Calculated properties

crystal & symmetry & system & theory & ionization energy [eV] \\
\hline
(010) iron(III) niobate surface & C2/m & terminated by FeNbO₄ over FeNbO₄, from the bulk band edges & HSE06 & 7.79 \\